crystal	symmetry	case	method	remark	directional harmonic mean hole mass ⟨1/m$_{h}$*⟩⁻¹ [mₑ]
BaPbHf$_{2}$O$_{6}$	P4/mmm	+1.6% (001) biaxial strain, out-of-plane dimension fixed	DFT-PBEsol	doubtful	1.504
Li$_{4}$PbO$_{4}$	Cmcm	-	vdW-DF-cx	doubtful	1.497
ordered PbZr$_{0.5}$Ti$_{0.5}$O$_{3}$	R3m	-0.5% biaxial strain parallel to (0001)	DFT (LDA)	-	0.616
HfGeO4	Cmmm	-	SCAN	-	1.631
Mg2SnGeN4	Pc	+2% biaxial strain in the (001) plane	DFT-PBE	-	0.598
GaB5N4P2	Cm	-	PBE+D3(BJ)	doubtful	0.446
ordered Cd$_{0.5}$Zn$_{0.5}$Te	R3m	+1% biaxial strain parallel to (0001)	GLLB-SC	-	0.204
ordered KTa$_{0.5}$Nb$_{0.5}$O$_{3}$	Pm	-3% biaxial strain parallel to (001)	DFT-PBEsol	doubtful	1.481